Computed values

compound; space group; case; method; Fermi contact hyperfine coupling a_iso of ¹⁷O [MHz]; electron–nuclear dipolar coupling constant T for ¹⁷O (A∥ = A_iso + 2T) [MHz]; ¹⁷O quadrupolar coupling constant CQ [MHz]; ∫(ρ↑ − ρ↓) dV over the atom's Voronoi cell [electrons]
monoclinic HfO2; P21/c; F on O's site next to Nb on Hf's site, charge 0, spin 1, on the O site with 3 Hf at a mean 2.08 Å, about C1 symmetry, nucleus: O with 3 Hf at 2.12 to 2.22 Å and 1 Nb at 2.17 Å, 2.17 Å from the atom with the most spin; PBEsol on HSE06 geometries; 2.79; 1.53; -1.46; 0.062
corundum (Al₂O₃); -; defect pair of Ca replacing Al and Zr replacing Al (Ca_{Al}–Zr_{Al}), charge +2, spin 1, about C1 symmetry, nucleus: O with 3 Al at 1.87 to 1.94 Å, 1 O at 2.13 Å and 1 Ca at 2.14 Å, 2.13 Å from the atom with the most spin; DD-PBE0 on HSE06 geometries; -36.9; -37.7; -7.25; 0.450